r2SCAN run on Au3Ag (space group Pmm2), at 4.5 GPa finished: volume = 17 Å³ per atom